First-principles data

Q: What does r2SCAN+rVV10 give for Na(H3PO4)(HSO4) [P21]?
A: The mean on site force constant (Na) is 50 N/m, the mean on site force constant (H) is 206 N/m, the mean on site force constant (P) is 1071 N/m, the mean on site force constant (S) is 1289 N/m and the mean on site force constant (O) is 431 N/m.

Q: What does r²SCAN give for Sc2MgGa2 [P4/mbm]?
A: The mean on site force constant (Sc) is 89 N/m, the mean on site force constant (Mg) is 70 N/m and the mean on site force constant (Ga) is 101 N/m.

Q: What does r²SCAN give for Ag3Mg2SbO6 [P3112]?
A: The mean on site force constant (Ag) is 134 N/m, the mean on site force constant (Mg) is 170 N/m, the mean on site force constant (Sb) is 579 N/m and the mean on site force constant (O) is 222 N/m.

Task: estimate the r2SCAN+U result for Fe(PO4)F [C2/c].
Answer: mean on site force constant (Fe) 253 N/m, mean on site force constant (P) 745 N/m, mean on site force constant (O) 295 N/m and mean on site force constant (F) 112 N/m

Task: estimate the r2SCAN+U+rVV10 result for RbVCl3 [P63/mmc].
Answer: mean on site force constant (Rb) 19 N/m, mean on site force constant (V) 165 N/m and mean on site force constant (Cl) 74 N/m

Task: estimate the r²SCAN result for Mn3TiS6 [R3].
Answer: mean on site force constant (Mn) 107 N/m, mean on site force constant (Ti) 107 N/m and mean on site force constant (S) 101 N/m

Q: What does r2SCAN+rVV10 give for Pd2SnO6 [C2/m]?
A: The mean on site force constant (Pd) is 597 N/m, the mean on site force constant (Sn) is 393 N/m and the mean on site force constant (O) is 239 N/m.

Task: estimate the r²SCAN result for CaAu3Al7 [R-3c].
Answer: mean on site force constant (Ca) 76 N/m, mean on site force constant (Au) 139 N/m and mean on site force constant (Al) 101 N/m